Computed values

| compound | space group | case | functional | remark | result |
|---|---|---|---|---|---|
| SiH$_{2}$I* → SiH$_{2}$* + I* on the Si-terminated NbSi$_{2}$(10-12) surface | - | - | r2SCAN+rVV10//rev-vdW-DF2 | the same calculation in rev-vdW-DF2 missed its lab check; a bond is so stretched that an adsorbate may be little more than its pieces; the saddle has no imaginary mode on a rigid slab; the top lies below the separated reactants or products | activation energy from the adsorbed reactant -0.01 eV |
| decomposition of surface-bound AlHF to surface-bound AlH and fluorine adatom on Ir(111) | - | - | rev-vdW-DF2 | - | d$_{TS}$(Al-F), breaking bond 2.85 Å; imaginary frequency of the transition state (magnitude, rigid slab) 17 cm^-1; Q$_{ads}$^TS (Bader, net) 0.67 e; ΔZPE‡ (forward) -0.03 eV |
| Cd-substituted Pbca Hf$_{0.5}$Zr$_{0.5}$O$_{2}$ (antipolar orthorhombic), Cd/(all cations) = 9.38%, compensating O vacancy site fraction = 4.69% | - | stress-free, one quasi-random Zr15Hf14Cd3O61 cell | r2SCAN+rVV10 | - | mean Bader charge on Cd atoms 1.33 e; mean Bader charge on Hf atoms 2.72 e; mean Bader charge on Zr atoms 2.68 e; mean Bader charge on O atoms -1.35 e |
| InGaZnO$_{4}$ in the amorphous state | - | O atom (neighbours Ga at 1.82 Å (which has 4 O), Zn at 1.97 Å (3 O), In at 2.09 Å (5 O); 2.41 Å from the defect) at an O vacancy (charge 0; the missing O was bonded to 1 In, 1 Ga and 1 Zn; nearest metals Zn at 1.7 Å, Ga at 1.7 Å, In at 2.5 Å, Ga at 2.6 Å and In at 2.9 Å) | r2SCAN meta-GGA | such values missed their lab check; a learned potential made the glass; includes a lasting rearrangement of the glass | ¹⁷O quadrupole coupling C_Q (eQV_zz/h) 5.48 MHz; η$_{Q}$ 0.37 |
| gas-phase reaction W(CH3)6 → W(CH2)(CH3)4 + CH4 | - | - | PBE0-D3(BJ) | the same calculation in ωB97M-V missed its lab check on main-group barriers | activation enthalpy at 298 K (one step) 135.2 kJ mol⁻¹; ΔS‡(298 K, 1 bar), single step 5 J/(mol K) |
| step in which adsorbed MoBr$_{4}$ and adsorbed B react to give adsorbed MoBr$_{3}$ and adsorbed BBr on Mo(110) | - | - | harmonic transition-state theory on r2SCAN+rVV10//rev-vdW-DF2 | the same calculation in rev-vdW-DF2 missed its lab check on barriers; only an estimate, as no saddle converged; a reactant or product has no intact minimum; further bonds break past the saddle | base-10 logarithm of the per-site forward rate constant in s⁻¹ at 200 °C and unit coverages 2.1; base-10 logarithm of the per-site forward rate constant in s⁻¹ at 300 °C and unit coverages 3.9; base-10 logarithm of the per-site forward rate constant in s⁻¹ at 400 °C and unit coverages 5.2 |
| Br-doped SnO$_{2}$ (P42/mnm, 3.12% of O sites substituted, 1.7×10²¹ cm⁻³) | - | periodic array of neutral dopants, at the undoped r2SCAN lattice, site symmetry m, no spin-orbit coupling | LAK on r2SCAN geometries | the same calculation in HSE06 missed its lab check; another form is close in energy, and other methods may prefer it | calculated electron-induced band gap change in the pristine host (jellium model, equal carrier density) -0.004 eV; absorption-edge blueshift for the pristine host with as many added electrons and a uniform compensating background 1.777 eV; optical effective mass for the same electron doping modelled by a uniform neutralising background instead of dopants 0.453 mₑ; unscreened plasma energy E$_{p}$ of the undoped host with an equal conduction-electron density on a uniform positive background 2.29 eV |
| α-quartz SiO2 | P3221 | vacancy of Si, charge -1, spin 1/2, about C1 symmetry, nucleus: Si with 4 O at 1.61 to 1.64 Å, 3.68 Å from the atom with the most spin | HSE06 hybrid DFT | this charge is never the stable one; the isotropic part lacks core polarization | ²⁹Si A-tensor principal component of least magnitude 0.27 MHz; intermediate-magnitude principal value of the ²⁹Si hyperfine tensor 0.71 MHz; largest-magnitude principal value of the ²⁹Si hyperfine tensor 1.27 MHz |
| surface-hydroxylated m-HfO$_{2}$(-111) (2.3 OH_t and 2.3 OH_br per nm²) | - | C atom (bonded to H, O and C, and to O of the surface) of intact adsorbed butanal, coverage 0.76 per nm² | r2SCAN ΔSCF on r2SCAN+rVV10 geometries | not checked against measurements; a bond of the surface opens | core-level C 1s binding-energy shift (relative to C bonded to H, O and C in gaseous butanal) -1.40 eV; initial-state part of the C 1s shift (relative to C bonded to H, O and C in gaseous butanal) 0.50 eV; final-state (screening) part of the C 1s shift (relative to C bonded to H, O and C in gaseous butanal) -1.90 eV |
| TiCl$_{4}$ on the wurtzite ZnO(10-10) facet, hydroxylated with 3.0 terminal and 3.0 bridging OH per nm² and carrying 3.0 H$_{2}$O per nm² | - | coverage 0.75 per nm², intact | r2SCAN+rVV10 | partly dissociated, with a bond stretched by over 18%; a bond of the surface opens | Bader net charge on the adsorbed molecule or its fragments -0.46 e; E$_{vac}$(after adsorption) − E$_{vac}$(before adsorption) 1.09 eV |
| reaction Ru(C6H6)(tmm)(g) + H2(g) → Ru(s) + C6H6(g) + 2 C2H4(g) | - | tmm: trimethylenemethane | r2SCAN+rVV10//rev-vdW-DF2 | this method missed its lab check, putting depositions too far uphill | ΔE$_{el}$ for the reaction -1.12 eV; Gibbs reaction energy at 200 °C, all gases at 1 bar each -1.97 eV; Gibbs reaction energy at 300 °C, all gases at 1 bar each -2.17 eV; Gibbs reaction energy at 400 °C, all gases at 1 bar each -2.36 eV |
| bare (100) face of Si with tilted dimers in p(2×2) periodicity | - | one impact of a neutral 25 eV Ar atom, incident along the normal, on a line that passes 1.31 Å from Si 0.7 Å below the top and 0.90 Å from Si 1.4 Å below the top, slab at 0 K, depths below the host's highest atom, negative above it | r2SCAN molecular dynamics | one trajectory, not a mean | depth of the incident particle at 1.2 fs -2.82 Å; depth of the incident particle at 7.1 fs -2.17 Å; depth of the incident particle at 13 fs -1.52 Å; depth of the incident particle at 19.1 fs -0.87 Å; depth of the incident particle at 25.9 fs -0.24 Å; depth of the incident particle at 27.5 fs -0.11 Å |